Computed values

When Ba2GdCu3O6 [P4/mmm] is calculated with r2SCAN+U, the K0 is 107 GPa.

When Ba3Ti4O9 [R-3m] is calculated with DFT-HSE06, the formation energy is -3.0 eV atom⁻¹.